Calculated properties

Task: estimate the r2SCAN result for Hf2Nb4Ga3C3 (C2/c, monoclinic).
Answer: N(EF) including spin-orbit coupling 0.28 per eV per atom

Task: estimate the r2SCAN result for LaY4S5 (Immm).
Answer: Y–S nearest-neighbor distance 2.73 angstrom and La–S nearest-neighbor distance 2.81 angstrom

Task: estimate the r2SCAN shifted to the HSE06 gap result for ScSnTaO6 (P42nm).
Answer: ordinary index no at 589 nm (E ⊥ c) 2.05 and index of refraction along c at a wavelength of 589 nm 2.16

Q: What does r2SCAN give for Rh6PtCu (C2/m, monoclinic)?
A: The V/N is 13.7 Å^3/atom.

Q: What does r2SCAN + spin-orbit coupling give for C18H32N8O6PtS4 (P-1, triclinic)?
A: The VB spin splitting is 0.00 meV, the valence-band spin-splitting strength αv is 0.00 eV Å, the CB spin splitting is 0.00 meV and the linear spin-splitting coefficient of the conduction band is 0.00 eV Å.

Task: estimate the r2SCAN result for Fe2Co5SiB2 (P4/mbm, tetragonal).
Answer: absolute value of the nuclear quadrupole coupling constant of boron 0.317 MHz and highest pure quadrupole resonance frequency of boron 0.163 MHz

Q: What does r2SCAN give for Sr2CaAg (Cmcm)?
A: The volumetric mass density is 3.36 g/cm^3.

Task: estimate the r2SCAN result for PdCu4Ga4 (I4/mmm, tetragonal).
Answer: Bader partial charge averaged over Pd sites -0.52 e, Bader partial charge averaged over Cu sites -0.03 e and Bader partial charge averaged over Ga sites 0.16 e

Q: What does r2SCAN give for GdGaGe2O7 (P21/c, monoclinic)?
A: The theoretical Eg^dir is 3.92 eV.

Task: estimate the r2SCAN result for ScMgZn4 (P6/mmm, hexagonal).
Answer: avg. Bader vol. (Sc) 11.7 Å3, avg. Bader vol. (Mg) 6.6 Å3 and avg. Bader vol. (Zn) 20.6 Å3

Task: estimate the r2SCAN result for marcasite ruthenium diphosphide.
Answer: Pugh's ductility index (B/G) 1.31, speed of sound (longitudinal) 8.08 km s⁻¹, transverse sound velocity 4.96 km s⁻¹, vm 5.48 km s⁻¹, Debye temp. 668 K and minimal lattice thermal conductivity (k_min) 1.7 W/(m·K)

Task: estimate the r2SCAN result for NbPd2Pt3 (P21/m, monoclinic).
Answer: bulk modulus K 242 GPa

Q: What does r2SCAN give for RhCuZn3 (Cmcm, orthorhombic)?
A: The volume-specific absorption cross-section σ_abs/V of a small sphere in H₂O (400–700 nm) is 22 μm²/μm³ and the volume-specific absorption cross-section σ_abs/V of a small sphere in H₂O (700–1350 nm) is 4.2 μm²/μm³.

Q: What does r2SCAN+rVV10 give for Rb2K2OCl2 (I4/mmm, tetragonal)?
A: The absolute value of the nuclear quadrupole coupling constant of potassium is 14.6 MHz, the highest pure quadrupole resonance frequency of potassium is 7.34 MHz, the O-site Vzz is 1.00 ×10²¹ V/m², the O-site field-gradient asymmetry parameter is 0.00, the absolute value of the nuclear quadrupole coupling constant of oxygen is 0.616 MHz and the highest pure quadrupole resonance frequency of oxygen is 0.185 MHz.

Task: estimate the r2SCAN result for SrMnAgP (P4/nmm, tetragonal).
Answer: maximum spin moment within an atomic sphere 3.56 Bohr magnetons

Task: estimate the r2SCAN result for La2CoCuN (P4/mmm, tetragonal).
Answer: total magnetic moment per atom 0.00 Bohr magnetons per atom

Q: What does r2SCAN give for Y4Rh3Si (Pmm2)?
A: The interband ε2 at 0.5 eV is 68, the interband ε2 at 0.75 eV is 53, the interband ε2 at 1 eV is 36, the interband ε2 at 1.25 eV is 34, the interband ε2 at 1.5 eV is 32 and the interband ε2 at 2 eV is 23.

Task: estimate the r2SCAN result for Mg8CuAu2 (C2/m, monoclinic).
Answer: Drude plasma frequency 6.21 eV, vF,rms 9.77 ×10⁵ m/s, product of resistivity and mean free path 13.1 ×10⁻¹⁶ Ω m², smallest intraband plasma frequency 5.34 eV, maximum Drude plasma frequency 6.61 eV and figure of merit ρλ along the optimal transport axis 11.5 ×10⁻¹⁶ Ω m²

Q: What does r2SCAN shifted to the HSE06 gap give for RhSbO4 (Pnc2, orthorhombic)?
A: The refractive index na at 589 nm is 2.69, the refractive index along the b axis at 589 nm is 2.51 and the index of refraction along c at a wavelength of 589 nm is 2.59.

Q: What does r2SCAN+U give for Ca2NiMnO6 (P312, trigonal)?
A: The absolute value of the nuclear quadrupole coupling constant of manganese is 13.7 MHz, the highest pure quadrupole resonance frequency of manganese is 4.11 MHz, the O-site Vzz is -10.5 ×10²¹ V/m², the O-site field-gradient asymmetry parameter is 0.75, the absolute value of the nuclear quadrupole coupling constant of oxygen is 6.53 MHz and the highest pure quadrupole resonance frequency of oxygen is 1.80 MHz.

Task: estimate the HSE06 result for CsMgMnBr5 (C2/c).
Answer: size of the largest magnetic moment inside any manganese atomic sphere 4.44 Bohr magnetons

Task: estimate the r2SCAN result for CoNi2PdN (P4/mmm, tetragonal).
Answer: modulus of rigidity 80.2 GPa, Young's modulus (Y) 214 GPa, Poisson's ratio σ 0.34, volumetric mass density 9.14 g/cm^3, B 218 GPa and universal anisotropic index 0.26

Task: estimate the r2SCAN+rVV10 result for RbYbS2 (R-3m, rhombohedral).
Answer: intensity reflection coefficient at 450 nm 18 %, intensity reflection coefficient at 550 nm 13 %, intensity reflection coefficient at 633 nm 12 % and intensity reflection coefficient at 650 nm 12 %

Q: What does r2SCAN+rVV10 give for Hg2GeS (R3m, rhombohedral)?
A: The electron density-of-states effective mass is 0.72 m_0, the CB effective density of states at 300 K is 1.5e+19 per cm³, the gap to the next-higher conduction band is 0.85 eV, the effective mass of a hole (m*h) is 0.42 m_0, the density of states effective mass of holes is 2.0 m_0 and the effective density of states in the valence band at 300 K is 7.2e+19 per cm³.

Q: What does r2SCAN give for Ag3In2(PO4)3 (C2/c, monoclinic)?
A: The bulk modulus K is 99 GPa.

Task: estimate the r2SCAN result for BaRh2Si2 (Fddd, orthorhombic).
Answer: interband ε2 at 0.5 eV 50, interband ε2 at 0.75 eV 31, interband ε2 at 1 eV 19, interband ε2 at 1.25 eV 18, interband ε2 at 1.5 eV 12 and interband ε2 at 2 eV 9.4

Task: estimate the r2SCAN+U result for Bi17W3O34 (P1).
Answer: effective density of states in the valence band at 300 K 5.7e+20 per cm³, E(VB) − E(VB−1) in the spin channel of the valence-band maximum 1.05 eV and energy distance to the opposite-spin VBM 1.07 eV

Q: What does r2SCAN give for FrAmNb2O7 (Pmc21)?
A: The Fr-site Vzz is 3.00 ×10²¹ V/m², the Fr-site field-gradient asymmetry parameter is 0.02, the Nb-site Vzz is -4.16 ×10²¹ V/m², the Nb-site field-gradient asymmetry parameter is 0.40, the absolute value of the nuclear quadrupole coupling constant of niobium is 32.2 MHz and the highest pure quadrupole resonance frequency of niobium is 5.29 MHz.

Task: estimate the r2SCAN result for Li2NbF6 (P-31m, trigonal).
Answer: total magnetic moment per atom 0.00 Bohr magnetons per atom

Task: estimate the r2SCAN result for HfTa3Co2 (Fmm2, orthorhombic).
Answer: Drude plasma frequency 2.77 eV, vF,rms 2.33 ×10⁵ m/s, product of resistivity and mean free path 16.7 ×10⁻¹⁶ Ω m², smallest intraband plasma frequency 2.62 eV, maximum Drude plasma frequency 2.97 eV and figure of merit ρλ along the optimal transport axis 14.8 ×10⁻¹⁶ Ω m²

Task: estimate the r2SCAN result for spinel CuNi2S4 (remark: metallic, and in good metals electrons carry most of the heat).
Answer: Pugh's ductility index (B/G) 2.65, speed of sound (longitudinal) 5.93 km s⁻¹, transverse sound velocity 2.97 km s⁻¹, vm 3.33 km s⁻¹, Debye temp. 398 K and minimal lattice thermal conductivity (k_min) 1.1 W/(m·K)

Task: estimate the r2SCAN + spin-orbit coupling result for CsSrSbBr6 (P312, trigonal).
Answer: VB spin splitting 51 meV and CB spin splitting 320 meV